formula & system & theory & result \\
\hline
(010) wolframite-type indium orthoniobate surface & outermost layer 2 O, subsurface In & DFT-r2SCAN & outer atoms move out from slab middle (O) 0.02 Å \\
(100) NaCl-type praseodymium monoarsenide surface & outermost layer PrAs, subsurface PrAs & r2SCAN+rVV10 & outer atoms move out from slab middle (Pr) -0.10 Å; outer atoms move out from slab middle (As) 0.01 Å \\